Calculated properties

1. GaAs with 5% GaP, doped with 10^16 cm⁻³ Zn, grown at 700 °C with anion share 0.2 and 10^−2 bar of hydrogen, annealed at 500 °C: our DFT code (r2SCAN) acceptor level 0.0233 eV, supersaturation -1.21 eV
2. ZnO:Li ([Li] = 10^15 cm⁻³, growth temperature 1050 °C, anion share 0.87): HSE (33% exact exchange) with charged-cell correction acceptor level 0.499 eV
3. BAs:Be ([Be] = 10^19.62 cm⁻³, growth temperature 900 °C, anion share 0.6): HSE (25% exact exchange, 33% in cubic BN) acceptor level 0.0488 eV
4. GaAs:Zn ([Zn] = 10^17.6 cm⁻³, growth temperature 500 °C, anion share 0.5): HSE (33% exact exchange) with charged-cell correction acceptor level 0.0236 eV
5. GaP, doped with 10^17.7 cm⁻³ Be, grown at 900 °C with anion share 0.45 and 10^−2 bar of hydrogen, annealed at 500 °C: HSE (33% exact exchange) with charged-cell correction acceptor level 0.0392 eV
6. crystal of CuScO2 with zinc doping of 10^20.7 per cm³, thermally annealed at 400 °C following 1100 °C growth at anion share 1 and copper share 0.5 under hydrogen at 10^0 bar: VASP (PBEsol with hybrid band edges) (remark: hydrogen from H2 or its compound with the anion, whichever gives it the lower chemical potential) acceptor level 0.256 eV
7. Li- and Al-doped ZnTe (N_Li = 10^20.4 cm⁻³, N_Al = 10^20.2 cm⁻³, T_growth = 1000 °C, anion share = 0.8): VASP (PBEsol with hybrid band edges) acceptor level 0.0447 eV, log10 of the solubility per cm³ 21.12, supersaturation -0.148 eV
8. Cu2O:Mg ([Mg] = 10^18.5 cm⁻³, growth temperature 850 °C, anion share 1): VASP (PBEsol) acceptor level 0.145 eV
9. cubic GaN crystal with 10^16 magnesium atoms per cubic centimeter, grown at 1000 °C and anion share 1 in a hydrogen ambient of 10^−1 bar and subsequently heat-treated at 800 °C: VASP (PBEsol with hybrid band edges) (remark: hydrogen from H2 or its compound with the anion, whichever gives it the lower chemical potential) acceptor level 0.127 eV
10. MoS2 with 10% WS2, doped with 10^20.7 cm⁻³ Ta, grown at 1100 °C with anion share 0.75 and 10^−2 bar of hydrogen, annealed at 500 °C: HSE06 with charged-cell correction (remark: hydrogen from H2 or its compound with the anion, whichever gives it the lower chemical potential) acceptor level 0.176 eV
11. AlN-based alloy (GaN fraction: 40%, dopant: Mg, doping level: 10^15/cm³, growth temp.: 800 °C, anion share: 1): VASP (PBEsol with hybrid band edges) acceptor level 0.943 eV
12. GaAs-based alloy (AlAs fraction: 38%, dopant: Be, doping level: 10^20.5/cm³, growth temp.: 900 °C, anion share: 0.7): our DFT code (r2SCAN) acceptor level 0.0345 eV
13. AlN doped to 10^16.2 cm⁻³ with magnesium, grown at 1250 °C in 10^0 bar of hydrogen with the anion chemical potential a fraction 1 of the way from the anion-poor to the anion-rich limit, and subsequently annealed at 850 °C: VASP (PBEsol with hybrid band edges) (remark: hydrogen from H2 or its compound with the anion, whichever gives it the lower chemical potential) acceptor level 1.22 eV
14. SnS with 30% SnSe, doped with 10^18.4 cm⁻³ Na, grown at 300 °C with anion share 1: HSE (33% exact exchange) acceptor level 0.00188 eV
15. GaAs:Mg ([Mg] = 10^16.62 cm⁻³, growth temperature 600 °C, anion share 0.25): HSE (33% exact exchange) with charged-cell correction acceptor level 0.0209 eV
16. GaSb-based alloy (AlSb fraction: 12%, dopant: Zn, doping level: 10^18.85/cm³, growth temp.: 550 °C, anion share: 0): HSE (33% exact exchange) with PBEsol spin-orbit shift acceptor level 0.0134 eV